r²SCAN + Landauer transport run on bcc Mo Σ13(431)[-111] symmetric tilt GB with Sn solute, substituting for Mo, 0.99 solute atoms per nm² (remark: this method missed its lab check on pure metals' clean boundaries; may not be converged) finished: specific resistance added to the clean boundary's = 0.020 fΩ m², specific resistance = 0.830 fΩ m², mean electron reflection probability = 49.6 %, Landauer conductance per area = 0.5974 ×10¹⁵ S/m²
PBEsol with spin–orbit coupling + Landauer transport run on interstitial O at an asymmetric Σ75 (3 -4 0)/(2 -11 10) GB in fcc Ir, 52.2°, site ranked 68 of 132 from the most stable by a learned potential, 0.9 solute atoms per nm² (remark: the same calculation in r2SCAN missed its lab check on pure metals' clean boundaries) finished: specific resistance added to the clean boundary's = 0.079 fΩ m², specific resistance = 0.690 fΩ m², mean electron reflection probability (incident from the (3 -4 0) grain) = 57.5 %, mean electron reflection probability (incident from the (2 -11 10) grain) = 56.9 %, Landauer conductance per area = 0.8283 ×10¹⁵ S/m²
LAK + Landauer transport run on Mo at the symmetric (11-21)[1-100] tilt GB in Ru (hcp), substituting for Ru, 2.39 solute atoms per nm² (remark: the same calculation in r2SCAN missed its lab check on pure metals' clean boundaries; may not be converged) finished: specific resistance added to the clean boundary's = 0.048 fΩ m², specific resistance = 0.446 fΩ m², mean electron reflection probability = 41.2 %, Landauer conductance per area = 0.9235 ×10¹⁵ S/m²